DFT results

With GLLB-SC, we obtain for Zn4SeTe2S (Cm) (+1.6% uniaxial strain along [001]) a harmonic average of the effective mass of holes over crystal directions of 0.302 mₑ. With r2SCAN, we obtain for Zr₃Si₂GeN₈ (#8) (under 10 GPa) a harmonic average of the effective mass of holes over crystal directions of 0.812 mₑ. Calculations on InGa₃Al₂N₆ (#21) with WC yield a harmonic average of the effective mass of holes over crystal directions of 0.425 mₑ. With r2SCAN, we obtain for Rb₆Fe₂O₅ (#8) (remark: doubtful) a harmonic average of the effective mass of holes over crystal directions of 6.787 mₑ. Calculations on C₄₆H₂₆Br₆N₈O₁₂ (#2) (under 2 GPa) with SOGGA (remark: doubtful) yield a harmonic average of the effective mass of holes over crystal directions of 3.343 mₑ. Calculations on GeSc₂Te₄ (#82) (at the lattice parameters of GeIn₂Te₄) with PBEsol yield a harmonic average of the effective mass of holes over crystal directions of 0.701 mₑ. Calculations on BiZnPTe (#166) with vdW-DF-C09 yield a harmonic average of the effective mass of holes over crystal directions of 0.310 mₑ. With r²SCAN+D3(BJ), we obtain for C₄H₁₂Br₄FeAs (#216) (under 3 GPa) a harmonic average of the effective mass of holes over crystal directions of 0.817 mₑ and a maximum local spin moment of 3.816 μ_B. With PBEsol, we obtain for Ca₄H₆BrCl (#12) (uniaxially strained by -3% along [010]) a harmonic average of the effective mass of holes over crystal directions of 0.206 mₑ, a strain energy per atom of 3.431 meV atom⁻¹ and a uniaxial tensile stress (negative in compression) of -2.377 GPa. With PBEsol+D3(BJ), we obtain for Mg2C (Fm-3m) (-2.25% biaxial strain in the (001) plane, other dimensions held) a harmonic average of the effective mass of holes over crystal directions of 0.704 mₑ, a strain energy per atom of 13.26 meV atom⁻¹ and an average in-plane stress (tensile positive) of -7.550 GPa. With SCAN, we obtain for Na₂GaH₅ (#123) (at the lattice parameters of Na₂AlH₅) a harmonic average of the effective mass of holes over crystal directions of 0.727 mₑ. Calculations on SrFe2O6 (P63/mcm) with r2SCAN (remark: not the ground state) yield a harmonic average of the effective mass of holes over crystal directions of 1.455 mₑ, a polycrystalline shear modulus in the Voigt-Reuss-Hill approximation of 48.33 GPa, an aggregate Young's modulus Y (VRH) of 127.1 GPa, an elastic stiffness coefficient c11 of 216.2 GPa, an elastic stiffness coefficient c12 of 105.3 GPa and an elastic stiffness coefficient c13 of 69.49 GPa. With GLLB-SC, we obtain for α-boron oxide (#152) (uniaxially strained by -3% along [0001]) (remark: doubtful) a harmonic average of the effective mass of holes over crystal directions of 4.176 mₑ. With GLLB-SC, we obtain for SrCaSnPbTe4 (P2/m) (+3% uniaxial strain along [010], other dimensions held) a harmonic average of the effective mass of holes over crystal directions of 0.397 mₑ. With vdW-DF3-opt2, we obtain for ZrSi₅N₈ (#82) (remark: doubtful) a harmonic average of the effective mass of holes over crystal directions of 1.627 mₑ. With HSE06+D3, we obtain for C4H4N8 (P21/c) (at 1 GPa) (remark: doubtful) a harmonic average of the effective mass of holes over crystal directions of 3.072 mₑ. With PBEsol, we obtain for InAl₃As₃P (#38) a harmonic average of the effective mass of holes over crystal directions of 0.196 mₑ. With LDA, we obtain for SrZnC2O6 (R-3) a harmonic average of the effective mass of holes over crystal directions of 2.590 mₑ. With PBEsol, we obtain for Mg₂CdZnS₄ (#8) a harmonic average of the effective mass of holes over crystal directions of 0.477 mₑ. Calculations on Al₃B₂P₅ (#119) with r2SCAN yield a harmonic average of the effective mass of holes over crystal directions of 0.391 mₑ. Calculations on P₂Te₂S (#166) with r²SCAN+rVV10 yield a harmonic average of the effective mass of holes over crystal directions of 0.241 mₑ. Calculations on Hf₂NbVO₈F₂ (#8) with PBEsol (remark: doubtful) yield a harmonic average of the effective mass of holes over crystal directions of 3.643 mₑ. Calculations on SnGaSiN₃ (#9) with PBEsol yield a harmonic average of the effective mass of holes over crystal directions of 1.555 mₑ and a median ħω of optical transitions of 5.125 eV. With PBEsol, we obtain for Ga4As3F3 (Cm) (remark: doubtful: the cells may differ in a second way, such as a distortion that only some of them made, so their differences needn't come from the stated change) a harmonic average of the effective mass of holes over crystal directions of 0.134 mₑ.